First-principles data

Calculations on orthorhombic AsNiSb(100) surface (Pmn2$_1$) (9.3 Å thin film) with HSE03+SOC (remark: doubtful: it includes the strain energy of another functional's geometry) yield a surface energy γ of 1.0 J m-2.
With r²SCAN+rVV10, we obtain for Fe substituting for Sn in BaAg2SnSe3Te (P1) (1 in 4) (remark: doubtful: the moment doesn't fit the electron count, so bands are partly filled on this k-mesh) a net magnetic moment of the simulation cell (spin only) of 4.756 μB and a highest spin magnetic moment among all atomic sites of 3.681 μB.
With hybrid DFT (HSE06), we obtain for substitutional lead on the titanium site ($\mathrm{Pb_{Ti}}$) in tetragonal CTi$_2$ (I4$_1$/amd) (1-in-16 replacement) an electronic DOS in a window of about ±0.4 eV centered on the Fermi energy of 0.340 states/eV per atom.
Calculations on Sc3As2 (Pnma) with r²SCAN+D3(BJ) yield an electronic DOS in a window of about ±0.4 eV centered on the Fermi energy of 0.724 states/eV per atom.
With r²SCAN+SOC, we obtain for rhombohedral Ge$_3$Se$_4$TeY$_8$ (R$\bar{3}$m) an electronic DOS in a window of about ±0.4 eV centered on the Fermi energy of 0.243 states/eV per atom.
Calculations on tetragonal AgAu$_4$Sr$_2$Zn$_3$ (P$\bar{4}$m2) with r²SCAN+SOC yield an electronic DOS in a window of about ±0.4 eV centered on the Fermi energy of 0.362 states/eV per atom.
Calculations on substitutional lanthanum on the barium site ($\mathrm{La_{Ba}}$) in tetragonal BaCu$_4$O$_4$ (P4/nbm) (1-in-4 replacement) with DFT (r2SCAN) yield an electronic DOS in a window of about ±0.4 eV centered on the Fermi energy of 0.525 states/eV per atom, a spin polarization near E$_F$ of -30.26 %, a net magnetic moment of the simulation cell (spin only) of 6.968 μB and a highest spin magnetic moment among all atomic sites of 0.356 μB.
Calculations on tetragonal Al$_2$Au$_2$Sr(100) surface (P4/nmm) (4.4 Å thin film) with hybrid DFT (HSE06) (remark: doubtful) yield an electronic DOS in a window of about ±0.2 eV centered on the Fermi energy of 0.446 states/eV per atom.
Calculations on orthorhombic MgO$_5$Si$_2$ (Cmcm) with SevenNet-l3i5+D3(BJ) (machine-learned potential) yield a frequency of the lowest Γ-point optical mode (negative values denote imaginary frequencies) of 150.5 cm^-1.
Calculations on the (101) surface of Ti2Ge (I4/mcm) (15.6 Å film) with HISS yield a work function Φ of 3.6 eV.
With vdW-DF2, we obtain for a neutral aluminum monovacancy ($\mathrm{V_{Al}}$) in tetragonal Al$_2$GaLa$_5$ (I4/mcm) (32 atoms per supercell) an electronic DOS in a window of about ±0.4 eV centered on the Fermi energy of 1.198 states/eV per atom.
With DFT (PBEsol), we obtain for cubic CuSn$_2$(111) surface (Fm$\bar{3}$m) (7.4 Å thin film) a surface energy γ of 0.5 J m-2.
With DFT (r2SCAN), we obtain for orthorhombic CdMg$_2$Se$_5$Zn$_2$(100) surface (Imm2) (8.2 Å thin film) a conduction band minimum below the vacuum level of 3.6 eV.
Calculations on substitutional germanium on the gallium site ($\mathrm{Ge_{Ga}}$) (next to 1 Au and 2 Ga) in monoclinic Au$_2$Ga$_4$Sc$_3$ (C2/m) (1-in-16 replacement) with r²SCAN+rVV10 yield an electronic DOS in a window of about ±0.4 eV centered on the Fermi energy of 0.429 states/eV per atom.
With DFT (r2SCAN), we obtain for Mg substituting for Ti in TiWSi (Pnma) (1 in 8) an electronic DOS in a window of about ±0.4 eV centered on the Fermi energy of 0.378 states/eV per atom.
With hybrid DFT (HSE06), we obtain for a neutral phosphorus monovacancy ($\mathrm{V_{P}}$) in rhombohedral La$_2$PTe (R$\bar{3}$m) (28-atom cell, μ$_i$ = μ$_i$(pure element)) (remark: doubtful: it includes the strain energy of another functional's geometry) a defect formation enthalpy ΔH$_f$ of 4.3 eV.
Calculations on monoclinic HfS$_6$Sn$_2$ (C2/m) with r²SCAN0 yield a photon energy at which the absorption coefficient reaches 10 μm⁻¹ of 3.618 eV, a reflectivity R(λ = 589 nm) of 20.37 %, an index of refraction at 589 nm of 2.645, an imaginary refractive index (589 nm) of 0.000, an index of refraction at 193 nm of 2.678 and an imaginary refractive index (193 nm) of 0.993.
With hybrid DFT (HSE06), we obtain for tetragonal CsNa$_2$S$_4$Ta(100) surface (I$\bar{4}$2m) (7.2 Å thin film) a calculated E$_g$ (direct) of 3.670 eV.
With optB88-vdW, we obtain for tetragonal CuMo$_2$Ru(110) surface (P4mm) (6.7 Å thin film) an electronic DOS in a window of about ±0.2 eV centered on the Fermi energy of 1.131 states/eV per atom.
With PET-OMat-S (machine-learned potential), we obtain for the neutral selenium self-interstitial ($\mathrm{Se_{i}}$) in monoclinic Cu$_2$Se$_5$Sr$_2$Zr (C2/m) (30-atom cell, μ$_i$ = μ$_i$(pure element)) a defect formation enthalpy ΔH$_f$ of 1.3 eV.
Calculations on substitutional bismuth on the lutetium site ($\mathrm{Bi_{Lu}}$) in M-type LuO$_4$Ta (1-in-4 replacement) with DFT (r2SCAN) yield a ΔE$_{sub}$ of 7.0 eV.
With DD-RSH-CAM, we obtain for Ta substituting for Hf in HfTi3Si2C6 (P3m1) (1 in 4) (remark: doubtful: the k-mesh, or the interpolation on it, may be too coarse) a calculated maximum gap around the Fermi energy of 0.985 eV.
With PET-OMat-S (machine-learned potential), we obtain for tetragonal MnNi$_2$W (I4/mmm) a Hill shear modulus of 103.4 GPa, a Young's modulus (Voigt–Reuss–Hill average) of 262.9 GPa, a c$_{11}$ of 253.5 GPa, a c$_{12}$ of 163.6 GPa, a c$_{13}$ of 141.5 GPa and a c$_{33}$ of 331.0 GPa.
With DFT (PBEsol), we obtain for orthorhombic GeNb$_2$SiW (Pmc2$_1$) a bulk modulus B of 217 GPa.
With PET-OMat-S (machine-learned potential), we obtain for substitutional palladium on the cadmium site ($\mathrm{Pd_{Cd}}$) in wurtzite CdSe (1-in-18 replacement) a ΔE$_{sub}$ of 2.1 eV.
With TM, we obtain for substitutional indium on the cobalt site ($\mathrm{In_{Co}}$) in cubic Co$_2$Ta (Fd$\bar{3}$m) (1-in-16 replacement) (remark: doubtful: it includes the strain energy of another functional's geometry) a ΔE$_{sub}$ of 1.5 eV.
Calculations on a (11-20) film of Ni2Ga2Al (about 8 Å thick (on the ordered crystal's own axes), with Sn for the outermost Al) with MS-B86bl yield a work function Φ of 4.5 eV.
With DFT (PBEsol), we obtain for tetragonal La$_2$O$_2$Sb(101) surface (I4/mmm) (7.7 Å thin film) (remark: doubtful: the cells may differ in a second way, such as a distortion that only some of them made, so their differences needn't come from the stated change) a work function Φ of 1.9 eV.
Calculations on the (001) surface of ScWN3 (P21/m) (15.0 Å film) with DFT-LDA yield a valence band maximum below the vacuum level of 5.7 eV.
With HSEsol, we obtain for hexagonal Ga$_3$NiSi$_2$Y$_3$(10$\bar{1}$0) surface (P$\bar{6}$2m) (11.8 Å thin film) a calculated band gap of 0.0 eV.
Calculations on a neutral niobium-on-molybdenum antisite ($\mathrm{Nb_{Mo}}$) (next to 3 C and 3 N) in hexagonal C$_2$Mo$_3$N$_2$Nb (P$\bar{6}$m2) (32 atoms per supercell) with HISS yield an electronic DOS in a window of about ±0.4 eV centered on the Fermi energy of 0.185 states/eV per atom.
With hybrid DFT (HSE06), we obtain for a neutral tin-on-cadmium antisite ($\mathrm{Sn_{Cd}}$) in tetragonal Bi$_2$CdSn (I$\bar{4}$2d) (32 atoms per supercell) an electronic DOS in a window of about ±0.4 eV centered on the Fermi energy of 0.184 states/eV per atom.